First-principles data

Compound, Space group, Case, Method, Magnetic moment on the W atom [μ_B]
Cu, Fm-3m, "tungsten impurity atom on the (111) facet, unreconstructed, with the A step (close-packed, with a square microfacet), on the vicinal (557) surface with terraces 12.4 Å wide, one W per 7.6 Å of step, with W attached to the step as an adatom", r²SCAN+rVV10 on rescaled PBEsol geometries, 2.2